Calculations on CuPdCl4 in Pbam with r2SCAN+rVV10 yield a frequency of the strongest infrared line of 287 cm⁻¹, a strength of the strongest infrared line of 224 km/mol per formula unit, a strength per volume of all the infrared lines of 3.48 km/mol per Å³, a share of the strongest infrared line in the strength of all of 48 % and a highest vibration at Γ, without the longitudinal shift of 334 cm⁻¹. With r2SCAN+U, we obtain for Cu3TiO4 in C2/m a frequency of the strongest infrared line of 252 cm⁻¹, a strength of the strongest infrared line of 2507 km/mol per formula unit, a strength per volume of all the infrared lines of 73.07 km/mol per Å³, a share of the strongest infrared line in the strength of all of 36 % and a highest vibration at Γ, without the longitudinal shift of 731 cm⁻¹. With r2SCAN+U, we obtain for CuCo2O4 in I41/amd (remark: with a line 82% as strong at 579 cm⁻¹) a frequency of the strongest infrared line of 654 cm⁻¹. With r2SCAN+U, we obtain for CaCu2O2 in I41/amd (remark: with a line 96% as strong at 604 cm⁻¹) a frequency of the strongest infrared line of 130 cm⁻¹. With r2SCAN+U, we obtain for Zn3Ni13O16 in Im-3m a frequency of the strongest infrared line of 370 cm⁻¹, a strength of the strongest infrared line of 17082 km/mol per formula unit, a strength per volume of all the infrared lines of 61.57 km/mol per Å³, a share of the strongest infrared line in the strength of all of 94 % and a highest vibration at Γ, without the longitudinal shift of 530 cm⁻¹. Calculations on VSe in P63/mmc with r²SCAN (remark: with a line 89% as strong at 258 cm⁻¹) yield a frequency of the strongest infrared line of 204 cm⁻¹. Calculations on Cu3Ta7O19 in P63/mcm with r2SCAN+U (remark: with a line 96% as strong at 266 cm⁻¹) yield a frequency of the strongest infrared line of 457 cm⁻¹.